Simulation summary

LDA predicts that a HgTe$_5$Zn$_4$(100) slab [Imm2, No. 44] (film 6.5 angstroms in thickness) (remark: doubtful: it includes the strain energy of another functional's geometry) has a surface energy per unit area of 0.46 J m⁻².
CHGNet 0.3.0 (machine-learned potential) predicts that a GdPdTl(10-10) slab [P-62m, No. 189] (film 6.7 angstroms in thickness) has a surface energy per unit area of 0.57 J m⁻².